| Formula | Space group | Case | Theory | Result | observed |
|---|---|---|---|---|---|
| C | R-3m | at 3 GPa | rev-vdW-DF2 | lattice constant a 2.458 Å; lattice constant c 19.35 Å; density 2.363 g/cm³; mean distance to the nearest neighbour 1.419 Å; shortest distance from C to its first shell of neighbours 1.419 Å; longest distance from C to its first shell of neighbours 1.419 Å | C (phase not stated) at ambient pressure: density 3.5 g/cm³ (293 K, higher of two allotrope values) |
| AlN | - | -0.5% biaxial strain in the (10-10) plane | DFT-PBEsol | theoretical smallest direct gap 4.111 eV | unstrained AlN (hexagonal, P63mc): band gap 6.3 eV |
| YGaN2 | P-4m2 | -0.75% biaxial strain in the (110) plane | DFT-PBEsol | lattice constant a 3.465 Å; lattice constant c 4.796 Å; density 5.384 g/cm³; mean distance to the nearest neighbour 2.062 Å; shortest distance from Ga to its first shell of neighbours 2.013 Å; longest distance from Ga to its first shell of neighbours 2.013 Å | - |
| T2-MgAl2C2 | - | - | DFT-PBEsol | lowest optical phonon at the zone centre (negative if imaginary) 220.7 cm⁻¹; mean lattice thermal conductivity at 300 K 17.98 W/(m K); lattice thermal conductivity across the c axis at 300 K 20.01 W/(m K); lattice thermal conductivity along the c axis at 300 K 13.90 W/(m K); mean lattice thermal conductivity at 300 K with a single isotope of each element 18.45 W/(m K) | - |
| wolframite InTaO4 | P2/c | - | mBJ | hole mass (harmonic mean over directions) 2.371 m_e | - |
| Al2BAs3 | I-4m2 | - | WC | theoretical band gap 0.7 eV | - |
| TiCu | P4/nmm | on the lattice of TiAu | PW91 | density of states within about 0.2 eV of the Fermi level 0.693 states/eV per atom; mean Fermi velocity 3.203 10⁵ m/s | - |
| cristobalite-type BPO4 | I-4 | at 4.5 GPa | PBE+D3(BJ) | theoretical band gap 7.7 eV | - |